Simulation summary

low-cristobalite SiO2(101) (single-silanol coverage: 4.9 nm⁻²), band of the bend of OH bonded to Si (mixed with the Si-O stretch of OH bonded to Si; motion of the slab's own bonds; the higher in wavenumber of 2 such; one mode per cell) at the reacting site after the step Hf-O-H* + TiCl4 → Hf-O-TiCl3* + HCl (earlier: HfCl4 binds at O-H and loses Cl as HCl, then H2O replaces the grafted group's Cl with OH, releasing HCl (three times)), 1.6 nm² surface cell
functional: r²SCAN+rVV10
remark: not checked against measurements; the product may have lower forms
infrared band strength per cell for out-of-plane polarisation: 14 km/mol